| compound | space group | method | bulk modulus B [GPa] | observed |
|---|---|---|---|---|
| ThLi₂N₂ | P-3m1 | r2SCAN+D4 | 122 | - |
| Nb3MoCrSiB2 | Fmm2 | r2SCAN | 250 | - |
| Mg₂AsBr | I-42d | r2SCAN | 34 | - |
| SrPdF6 | R-3 | r2SCAN+rVV10 | 29 | - |
| Zn₂Cd₅Hg₂Te₃Se₆ | C2 | r2SCAN+rVV10 | 51 | - |
| HfMgLi₂O₄ | P2/c | r2SCAN | 114 | - |
| Cu₂KRbTe₂ | P-3m1 | r2SCAN | 32 | - |
| Pb12Ti11TcO35F | P4mm | r2SCAN | 77 | - |
| Nb₃Ru₂Ba₆TlO₁₈ | P-3m1 | r2SCAN+rVV10 | 93 | - |
| SiC | P2₁ | r2SCAN | 217 | SiC (cubic, F-43m): bulk modulus 225 GPa |
| Pb₄Pt₃Pd | P-3m1 | r2SCAN | 103 | - |
| TaZr₂Si₂ | P4/mbm | r2SCAN | 165 | - |
| Sc₁₅RbO₄ | P-6m2 | PBEsol | 73 | - |
| BiRu₄Zr₃ | Im-3m | r2SCAN+rVV10 | 194 | - |
| Ni3Al2Si | P-3m1 | PBEsol | 188 | - |
| Mg3HgSn2Se8 | C2/m | r2SCAN+rVV10 | 48 | - |
| Mg₄N₂S | R-3m | r2SCAN+rVV10 | 88 | - |
| Hf₂BiCsS₆ | C2/m | r2SCAN+rVV10 | 26 | - |
| Al₄Cu₃Ni | R-3m | r2SCAN | 148 | - |
| In₄Na₃K₂I₉ | I4/mmm | r2SCAN+rVV10 | 17 | - |
| BiScCrO7 | P-3 | r2SCAN+rVV10 | 49 | - |
| CsCdZn3Ga3Al2Te3Se9 | P1 | r2SCAN+rVV10 | 36 | - |
| AlWFe₂ | Fm-3m | r2SCAN | 187 | - |
| MoRhTe₄ | Pmn2₁ | r2SCAN+D4 | 39 | - |
| Ti₂ZrN₃ | C2/m | r2SCAN | 274 | - |
| NiYbH₃ | Pm-3m | r2SCAN | 115 | - |
| Th5Si3 | P63/mcm | r2SCAN | 83 | - |
| LiTa2N3 | P3112 | r2SCAN | 277 | - |
| GaNiPt₂ | P4/mmm | r2SCAN | 223 | - |
| TiSi₅N₈ | P-6 | r2SCAN | 226 | - |
| PdCd₁₅Te₁₅ | Pc | r2SCAN | 41 | - |
| In₃LiAs₂Te₂ | P-4m2 | r2SCAN+rVV10 | 40 | - |